## ordered In0.5Sc0.5N (P-6m2)
N12 results
energy relative to the P-3m1 order with 50% unlike pairs: 35.29 meV/atom